An ordered monolayer of the sulfonic acid C12H26O3S (R-SO3H → RSO3* + H*, R = dodecyl, H* on a surface anion) on bare α-Al2O3(1-102) (4.11 molecules per nm², 1 per cell) was studied in rev-vdW-DF2 (remark: not checked against measurements), where its reaction energy per molecule (from the uncoated surface and the gas, negative if favourable) equals -4.24 eV and its reaction energy per area (from the uncoated surface and the gas, negative if favourable) equals -17.4 eV/nm².
An ordered monolayer of the thiol C12H10S (R-SH → RS* + H*, R = biphenyl-4-yl, H* on a surface anion) on bare GaN(10-10) (4.06 molecules per nm², 2 per cell) was studied in r²SCAN+rVV10 on rev-vdW-DF2 geometries (remark: not checked against measurements), where its reaction energy per molecule (from the uncoated surface and the gas, negative if favourable) equals -3.59 eV.
Within BEEF-vdW on rev-vdW-DF2 geometries, an ordered monolayer of the alcohol C10H5F17O (R-OH → RO* + ½ H2, R = 1H,1H,2H,2H-perfluorodecyl) on pristine Pt(111) (3 molecules per nm², 1 per cell) (remark: not checked against measurements) is found to have a reaction energy per molecule (from the uncoated surface and the gas, negative if favourable) of -0.02 eV and a work function of the uncoated surface of 5.92 eV.
An ordered monolayer of the carboxylic acid C5H10O2 (R-COOH → RCOO* + ½ H2, R = butyl) on clean Ta-terminated θ-TaN(0001) (3.84 molecules per nm², 2 per cell) was studied in optB88-vdW on rev-vdW-DF2 geometries (remark: not checked against measurements; the uncoated surface has a lower, rebuilt form; a carboxylate has bent over, and binds through its carbon too), where its reaction energy per molecule (from the uncoated surface and the gas, negative if favourable) equals -3.70 eV.
An ordered monolayer of the alkyne C14H26 (R-C≡CH → RCC* + ½ H2, R = dodecyl) on pristine Au(111) (3.92 molecules per nm², 2 per cell) was studied in r²SCAN+rVV10 on rev-vdW-DF2 geometries (remark: not checked against measurements; without the herringbone reconstruction), where its reaction energy per molecule (from the uncoated surface and the gas, negative if favourable) equals -0.85 eV and its work function of the uncoated surface equals 5.30 eV.
An ordered monolayer of the phosphonic acid C11H26NO3P (R-PO(OH)2 → RPO3H* + ½ H2, R = 11-aminoundecyl) on pristine Ir(111) (3.93 molecules per nm², 1 per cell) was studied in BEEF-vdW on rev-vdW-DF2 geometries (remark: not checked against measurements; a thicker slab probably binds a little more strongly), where its reaction energy per molecule (from the uncoated surface and the gas, negative if favourable) equals -1.55 eV.
Within rev-vdW-DF2, an ordered monolayer of the thiol C12H26S (R-SH → RS* + ½ H2, R = dodecyl) on pristine RuAl(110) (3.19 molecules per nm², 2 per cell) (remark: not checked against measurements; r2SCAN+rVV10's magnetism here may be an artefact) is found to have a reaction energy per molecule (from the uncoated surface and the gas, negative if favourable) of -2.98 eV, a reaction energy per area (from the uncoated surface and the gas, negative if favourable) of -9.5 eV/nm² and a work function of the uncoated surface of 4.95 eV.
An ordered monolayer of the phosphonic acid C18H39O3P (R-PO(OH)2 → RPO3* + H2, R = octadecyl) on bare Co(0001) (3.81 molecules per nm², 1 per cell) was studied in r²SCAN+rVV10 on rev-vdW-DF2 geometries (remark: not checked against measurements), where its reaction energy per molecule (from the uncoated surface and the gas, negative if favourable) equals -2.39 eV and its work function of the uncoated surface equals 5.12 eV.